Calculated properties

formula, space group, system, theory, remark, result
gas-phase reaction CH3CHCHN(CH3)CH3 → CH3CHCHNCH3 + CH3, -, -, PBE0-D3(BJ), -, reaction enthalpy ΔrH at T = 298 K 265.8 kJ mol⁻¹; ΔS at 298 K and 1 bar 169 J/(mol K)
the gas-phase dissociation SbF2 → SbF + F, -, -, B2GP-PLYP-D3(BJ)//ωB97X-D3(BJ), not checked against measurements, D_0 4.47 eV
Mo₃Al, Pm3̄n, magnesium substituting for molybdenum (Mg_Mo), LAK + defect scattering theory, not checked against measurements, Δρ0/c in the dilute limit 37.8 μΩ cm per at.%
amorphous In-Ga oxide (In:Ga = 1:5), -, "O atom (of a hydroxyl; neighbours Ga at 1.96 Å (which has 5 O), In at 2.15 Å (6 O); H at 0.995 Å; 1.0 Å from the defect) at interstitial H (charge +1; as a hydroxyl; nearest metals Ga at 2.4 Å, Ga at 2.5 Å, In at 2.5 Å, Ga at 2.8 Å and Ga at 2.9 Å)", DFT-r2SCAN, such values missed their lab check; a learned potential made the glass, ¹⁷O NMR quadrupolar coupling parameter C_Q 5.35 MHz; quadrupolar asymmetry 0.73